AgFeAsO4 (space group I-4) by optB86b-vdW -> density of states within about 0.4 eV of the Fermi level 0.235 states/eV per atom, spin polarisation near the Fermi level -95.03 %, largest spin moment on one atom 3.532 μB
tetragonal CsCu₄S₃ (space group P4/mmm, #123), neutral V_{Cu} defect, 32-atom supercell by LDA -> density of states within about 0.4 eV of the Fermi level 0.544 states/eV per atom